| Compound | Case | Theory | Remark | Result |
|---|---|---|---|---|
| ethylenediamine-assisted hydrolysis of the Si–N bond in the silicon nitride cluster model SiF3-N(SiH3)2 in aqueous solution | 3 further explicit waters, etchant at 1 mol/L, associative path | ωB97M-V/C-PCM//B3LYP-D4 | this method missed its lab check | ΔG(INT4) vs. separated reactants (adduct, 25 °C) -37.5 kJ mol⁻¹; G_rel of the 5th TS (Si-N bond scission, T = 25 °C, referenced to separated reactants) -35.3 kJ mol⁻¹; G_rel of the product complex (25 °C, reference: infinitely separated reactants) -78.9 kJ mol⁻¹ |
| H3O⁺-assisted cleavage of the Si–N bond of Si(NH2)3-N(SiH3)2 (a Si3N4 model cluster) by H3PO4 in water | 3 further explicit waters, etchant at 1 mol/L, its parts already together, associative path | ωB97M-V/C-PCM//B3LYP-D4 | this method missed its lab check | ΔG(INT4) vs. separated reactants (adduct, 25 °C) -139.9 kJ mol⁻¹; TS5 Gibbs energy minus the sum of the isolated reactant Gibbs energies (3 H transfers, T = 25 °C) -66.7 kJ mol⁻¹; relative Gibbs energy of intermediate 5 (adduct, 25 °C, separated reactants = 0) -108.5 kJ mol⁻¹; free-energy change at 25 °C on going from the separated reactants to the sixth transition state (cleavage of the Si-N bond) -89.4 kJ mol⁻¹; G_rel of the product complex (25 °C, reference: infinitely separated reactants) -108.4 kJ mol⁻¹ |
| solution-phase oxidation by HO2⁻ of the Si–Sn linkage in SiF3–SnH3 (a cluster mimicking SiGeSn, with water as solvent) | 3 further explicit waters, etchant at 1 mol/L, multistep oxidation | PBE0-D3(BJ)/SMD//B3LYP-D4 | this method missed its lab check | Gibbs energy of the fourth intermediate relative to the separated reactants (with the bond broken and a new group on the center, 25 °C) -44.5 kJ/mol; Gibbs energy change from the isolated reactants to the fifth transition state (H transfer) at 25 °C -34.2 kJ mol⁻¹; Gibbs energy of the fifth intermediate relative to the separated reactants (with the bond broken and a new group on the center, 25 °C) -46.1 kJ/mol; Gibbs energy of the sixth transition state relative to the separated reactants (Si-Sn forms, 25 °C) -18.1 kJ/mol; free-energy change for forming the sixth intermediate (adduct) from the separated reactants at 25 °C -34.3 kJ mol⁻¹; Gibbs energy of the seventh transition state relative to the separated reactants (Si-O breaks, 25 °C) -33.1 kJ/mol |
| hydrolytic Si–N scission mediated by aqueous H3PO4 in a Si(NHSiH3)(NH2)2-NHSiH3 cluster representing silicon nitride | 3 further explicit waters, etchant at 1 mol/L, associative path | ωB97M-V/SMD//B3LYP-D4 | this method missed its lab check | ΔG(INT4) vs. separated reactants (adduct, 25 °C) -13.1 kJ mol⁻¹; relative Gibbs energy of intermediate 5 (adduct, 25 °C, separated reactants = 0) -25.4 kJ mol⁻¹; free-energy change at 25 °C on going from the separated reactants to the sixth transition state (cleavage of the Si-N bond) -17.2 kJ mol⁻¹; G_rel of the product complex (25 °C, reference: infinitely separated reactants) -71.8 kJ mol⁻¹ |
| aqueous reaction SiF3-NHSiH3 + F⁻ + NH4⁺ (Si–N cleavage, silicon nitride cluster model) | 3 further explicit waters, etchant at 1 mol/L, its parts already together, associative path | PBE0-D3(BJ)/SMD//B3LYP-D4 | this method missed its lab check | ΔG(INT4) vs. separated reactants (adduct, 25 °C) -46.0 kJ mol⁻¹; G_rel of the 5th TS (Si-N bond scission, T = 25 °C, referenced to separated reactants) -26.4 kJ mol⁻¹; G_rel of the product complex (25 °C, reference: infinitely separated reactants) -49.0 kJ mol⁻¹ |
| aqueous reaction Si(NHSiH3)(NH2)2-NHSiH3 + HF2⁻ (Si–N scission, SiN_x cluster model) | 3 further explicit waters, etchant at 1 mol/L, associative path | r²SCAN-D4/SMD//B3LYP-D4 | this method missed its lab check | ΔG(INT4) vs. separated reactants (adduct, 25 °C) 4.2 kJ mol⁻¹; relative Gibbs energy of intermediate 5 (adduct, 25 °C, separated reactants = 0) 3.7 kJ mol⁻¹; TS4 Gibbs energy ΔG referenced to the separate reactants at 25 °C (Si–N bond rupture) 8.0 kJ mol⁻¹; G_rel of the product complex (25 °C, reference: infinitely separated reactants) -41.8 kJ mol⁻¹ |
| the aqueous cleavage of the Ge-O bond of Ge(OH)2F-OSiH3 (a cluster model of SiGe's oxide) by HF | 3 further explicit waters, etchant at 1 mol/L, associative path | ωB97M-V/SMD//B3LYP-D4 | this method missed its lab check | ΔG(INT4) vs. separated reactants (adduct, 25 °C) 22.0 kJ mol⁻¹; G_rel of the 5th TS (Ge-O bond scission, T = 25 °C, referenced to separated reactants) 25.1 kJ mol⁻¹; G_rel of the product complex (25 °C, reference: infinitely separated reactants) 11.4 kJ mol⁻¹ |
| the aqueous cleavage of the Si-N bond of Si(NH2)3-NH2 (a cluster model of silicon nitride) by water (helped by acetic acid) | 3 further explicit waters, etchant at 1 mol/L, associative path | PBE0-D3(BJ)/SMD//B3LYP-D4 | this method missed its lab check | ΔG(INT4) vs. separated reactants (adduct, 25 °C) -67.4 kJ mol⁻¹; relative Gibbs energy of intermediate 5 (adduct, 25 °C, separated reactants = 0) -69.2 kJ mol⁻¹; TS4 Gibbs energy ΔG referenced to the separate reactants at 25 °C (Si–N bond rupture) -30.6 kJ mol⁻¹; G_rel of the product complex (25 °C, reference: infinitely separated reactants) -103.0 kJ mol⁻¹ |
| aqueous-phase rupture of the Ge–O linkage in Ge(OH)2F-OSiH3, a cluster mimicking the oxide on SiGe, by HF in the presence of H3O⁺ | 3 further explicit waters, etchant at 1 mol/L, its parts already together, associative path | PBE0-D3(BJ)/SMD//B3LYP-D4 | this method missed its lab check | ΔG(INT4) vs. separated reactants (adduct, 25 °C) 22.4 kJ mol⁻¹; relative Gibbs energy of intermediate 5 (adduct, 25 °C, separated reactants = 0) 28.7 kJ mol⁻¹; free-energy change at 25 °C on going from the separated reactants to the sixth transition state (cleavage of the Ge-O bond) 45.0 kJ mol⁻¹; G_rel of the product complex (25 °C, reference: infinitely separated reactants) 19.8 kJ mol⁻¹ |